{"compound": "PuSe₂", "space_group": "#129", "system": "+1.5% (001) biaxial strain", "method": "TASK", "electronic density of states near the Fermi level (within about 0.2 eV) [states/eV per atom]": 0.908, "spin polarization near EF [%]": 85.31, "max. atomic spin moment ms [Bohr magnetons]": 5.162}
{"compound": "Rb₃S₄Ta", "space_group": "#217", "method": "r2SCAN meta-GGA", "orientationally averaged effective hole mass (harmonic average) [m₀]": 1.631}